compound	space group	system	functional	remark	result	measured
GeSi₂O₆	#5	ε_biax = +2% in the (001) plane	GGA-PBEsol	-	effective mass of electrons 0.53 m_0	-
NiRu	#123	-	r²SCAN	-	average volume per atom 12 Å3/atom	-
Ge3N4	P31c	-2% biaxial strain in the (0001) plane	PET-OMat-S (machine-learned potential)	-	E_strained − E_unstrained 10.88 meV per atom; half-trace of the in-plane stress tensor (compression negative) -6.862 GPa	-
Mg6AlSn	P-6m2	+2.25% biaxial strain in the (11-20) plane	GGA-PBE	-	theoretical energy gap 0.0 eV	-
Ti₃Co₃Ge₂Si	#174	-	SevenNet-l3i5 (machine-learned potential)	-	bulk modulus K 156 GPa	-
LiPb₂O₆I	#225	-	AM05	doubtful	harmonic average of the effective mass of holes over crystal directions 1.794 m_0	-
Li₂TaNbO₆	#5	ε_[010] = -2%, uniaxial	GGA-PBEsol	doubtful	harmonic average of the effective mass of holes over crystal directions 1.481 m_0	-
Mg₂PCl	#156	-	PET-MAD-S 1.6 (machine-learned potential)	without LO-TO splitting	highest Γ-point phonon frequency 352 cm^-1	-
SnGeSi₂O₈	#65	5 GPa	GGA-PBEsol	-	lattice parameter a 6.103 Å; lattice parameter b 6.249 Å; unit cell dimension c 5.730 Å; mass per unit volume 5.707 g/cc; average distance from each atom to its closest neighbor 1.813 Å; smallest first-neighbour distance of oxygen 1.765 Å	-
HfZrO₄	#14	-	GGA-PBEsol	-	theoretical minimum vertical band gap 3.707 eV	-
Pb5CdTe6	C2/m	+1.5% uniaxial strain along [010]	GGA-PBE	-	lowest zone-centre optic mode frequency (negative when imaginary) 25.80 cm^-1	-
AlInN₂	#129	-	HSE	-	theoretical energy gap 2.5 eV	Al0.5In0.5N (alloy, wurtzite, P63mc): optical gap 2.56 eV (film, sputtered on sapphire, degenerate n-type 10^20-10^21 cm-3, Burstein-Moss shifted)